Simulation summary

At the TASK level, interstitial-type O defect near the boundary of non-crystalline HfO$_{2}$ on non-crystalline In$_{3}$GaZn$_{2}$O$_{8}$ (located 1.0 Å from interface 1 within a-HfO$_{2}$, at q = +2 bonded to 2 Hf + 1 O + 1 Zn, at q = -2 bonded to 1 Hf + 1 In + 1 Zn) (remark: one site in one model; shallow levels aren't counted) shows a stable charge state at the VBM of amorphous In$_{3}$GaZn$_{2}$O$_{8}$ of 1 e and a thermodynamically stable charge state for E$_{F}$ at the a-In$_{3}$GaZn$_{2}$O$_{8}$ CBM of -2 e.